{"formula": "monoclinic HfO2", "sg": "No. 14", "case": "hydrogen interstitial defect paired with a hydrogen interstitial defect, M_tot = 1 μ_B at q = -1, M_tot = 0 μ_B at q = -2, metastable state at q = -1", "xc": "HSE06", "remark": "one charge is never the lowest (negative U); it has rearranged away from the named sites; the pair isn't bound at some charges; the carrier changes its orbital on the way; the host also self-traps holes; such barriers missed their lab check, and real ones can be far lower", "activation barrier for capture of a hole at charge -2, Marcus model [eV]": 0.15}